Computed values

Compound  Symmetry  Theory  Remark  Net moment [μB/atom]
intermetallic HfRhAu₂  Pmmn, #59  r2SCAN meta-GGA  -  0.00
AcPdGe₃ (actinium palladium germanide)  I4mm, #107  r2SCAN meta-GGA  -  0.00
CsMgCl₃ (cesium magnesium chloride)  P6₃/mmc, #194  r2SCAN+rVV10  -  0.00
LuSi  Pnma  DFT (PBE)  -  0.00
InRh₃V₄O₁₆ (indium rhodium vanadium oxide)  P2/m, #10  r2SCAN meta-GGA  -  0.00
intermetallic TmRhAl  Pnma, #62  r2SCAN meta-GGA  4f moments left out  0.00
LuNiSi₃ (lutetium nickel silicide)  Cmmm, #65  r2SCAN meta-GGA  -  0.00
BaAl2O4  P6322  r2SCAN+rVV10  -  0.00
BaCN₂  R3̄m, #166  r2SCAN+rVV10  -  0.00
PaOSe  P4/nmm  r2SCAN meta-GGA  -  0.32
Ni6GeSi2  P-62c  r2SCAN meta-GGA  -  0.00
YRhIrSi₂ (yttrium rhodium iridium silicide)  P4/nmm, #129  r2SCAN meta-GGA  -  0.00